Computed values

According to HSEsol, Ag₂PdO₂ (space group Immm, no. 71) has a calculated smallest direct band-gap energy E_g,dir of 2.25 eV, a density of 8.85 g/cm3 and an energy above the convex hull of competing phases of 37 meV/atom.
In experiments on BaGe2 (Pnma), the band gap is 1.0 eV (orthorhombic). At the HSE06 hybrid DFT level, BaGe2 (space group Pnma) shows a calculated smallest direct band-gap energy E_g,dir of 1.07 eV.
At the HSE06 hybrid DFT level, InTeSe (space group P2₁/c, no. 14) shows a calculated smallest direct band-gap energy E_g,dir of 1.52 eV.
According to HSE06 hybrid DFT, Mg₂ZnAs₂ (space group P3m1, no. 156) has a calculated smallest direct band-gap energy E_g,dir of 1.44 eV.
At the HSE06 hybrid DFT level, MgSnO₃ (space group R3c, no. 161) shows a calculated smallest direct band-gap energy E_g,dir of 4.26 eV.
According to HSE06 hybrid DFT, BaSrBiSbO₆ (space group R3, no. 146) has a calculated smallest direct band-gap energy E_g,dir of 4.04 eV and a density of 7.12 g/cm3.
According to HSE06+D3, KC₆O₃NH₄ (space group P2₁/c, no. 14) has a calculated smallest direct band-gap energy E_g,dir of 2.78 eV, a density of 1.77 g/cm3 and an energy above the convex hull of competing phases of 441 meV/atom.
According to HSE06 hybrid DFT, Cs2SiF6 (space group Fm-3m) has a calculated smallest direct band-gap energy E_g,dir of 9.33 eV.
According to HSE06 hybrid DFT, MgCrO₄ (space group Cmcm, no. 63) has a calculated smallest direct band-gap energy E_g,dir of 3.87 eV.
At the HSE06 hybrid DFT level, CdZnTeS (space group R3m, no. 160) shows a calculated smallest direct band-gap energy E_g,dir of 1.54 eV.
At the HSE06 hybrid DFT level, BaMg₂Cl₆ (space group P3̄1m, no. 162) shows a calculated smallest direct band-gap energy E_g,dir of 6.91 eV and a calculated band gap including spin-orbit coupling of 6.85 eV.
According to HSE06 hybrid DFT, MgGa2S4 (space group I-4) has a calculated smallest direct band-gap energy E_g,dir of 3.97 eV.
At the HSE06 hybrid DFT level, Y₃IrO₆ (space group R3̄, no. 148) shows a calculated smallest direct band-gap energy E_g,dir of 3.85 eV and a calculated band gap including spin-orbit coupling of 3.64 eV.
At the HSE06 hybrid DFT level, SeO₃ (space group Ama2, no. 40) shows a calculated smallest direct band-gap energy E_g,dir of 4.10 eV.
According to HSE06 hybrid DFT, Sb₃AsTe₃ (space group R3m, no. 160) has a calculated smallest direct band-gap energy E_g,dir of 0.08 eV.
At the HSE06 hybrid DFT level, SrAl2SiO3N2 (space group P212121) shows a calculated smallest direct band-gap energy E_g,dir of 5.29 eV and a calculated band gap including spin-orbit coupling of 5.29 eV.
At the HSE06 hybrid DFT level, IrSbSe₄ (space group C2/m, no. 12) shows a calculated smallest direct band-gap energy E_g,dir of 0.69 eV and a calculated band gap including spin-orbit coupling of 0.32 eV.
At the HSE06 hybrid DFT level, Ag₂BeSnTe₄ (space group I4̄, no. 82) shows a calculated smallest direct band-gap energy E_g,dir of 1.19 eV.
According to HSE06 hybrid DFT, LiScO₂ (space group R3̄m, no. 166) has a calculated smallest direct band-gap energy E_g,dir of 6.52 eV.
According to HSE06 hybrid DFT, MgCd₂S₃ (space group Cmc2₁, no. 36) has a calculated smallest direct band-gap energy E_g,dir of 2.98 eV and a calculated band gap including spin-orbit coupling of 2.96 eV.
According to r2SCAN+U, Ba₂Ti₅O₉ (space group Pmm2, no. 25) has a calculated smallest direct band-gap energy E_g,dir of 0.39 eV.
According to HSE06 hybrid DFT, MgB₄ (space group Pnma, no. 62) has a calculated smallest direct band-gap energy E_g,dir of 1.11 eV.
Measurements on Sc2O3 (cubic, Ia-3) find a band gap of 6.0 eV. According to HSE06 hybrid DFT, Sc₂O₃ (space group R3̄c, no. 167) has a calculated smallest direct band-gap energy E_g,dir of 6.18 eV.
At the HSE06 hybrid DFT level, Ba₂H₃I (space group P3̄m1, no. 164) shows a calculated smallest direct band-gap energy E_g,dir of 3.55 eV.